Calculated properties

compound & system & method & remark & result \\
\hline
substitutional nitrogen impurity (N_O) in low-density (5.53 g cm⁻³) amorphous InGaZnO$_{4}$ & at an O site originally bonded to Ga at 1.86 Å, Zn at 1.94 Å, In at 2.32 Å, In at 2.40 Å, Fermi level at the conduction band minimum, against ½N2 and ½O2 & HSE06 (relaxed in HSE06) & a learned potential made the glass; not checked against measurements, and a related check on crystals missed; one site in one model & E$_{form}$, charge state 0 4.95 eV; E$_{form}$, charge state -1 3.83 eV \\
Cp adsorbed on Al/Ni-terminated NiAl(110) & - & r2SCAN+rVV10//rev-vdW-DF2 & the same calculation in rev-vdW-DF2 missed its lab check & ΔE$_{f}$ [CH$_{4}$(g)/H$_{2}$(g) reference] 5.90 eV \\